Computed values

PBEsol run on orthorhombic Co2AlB2 (Cmmm) finished: calculated E_g = 0.00 eV